Calculations on PdNiAgSn (I-4m2) with HSE06 (remark: doubtful: it includes the strain energy of another functional's geometry) yield a formation energy from the elements of -0.26 eV per atom. Calculations on BaSrAgBi (F-43m) with PBEsol yield a mean atomic volume of 33.2 Å³ per atom.